Calculated properties

| Crystal | Symmetry | Method | Result |
|---|---|---|---|
| ordered ZnS0.875Se0.125 | P3m1 | LDA | unit cell dimension a 3.772 Å; lattice constant c 24.70 Å |
| AlScY2N4 | P2/m | PBE | unit cell dimension a 5.678 Å; unit-cell parameter b 3.268 Å; lattice constant c 5.722 Å; density 5.105 g/cm^3; ⟨dNN⟩ 2.265 Å; conventional unit-cell parameter β 110.5 deg |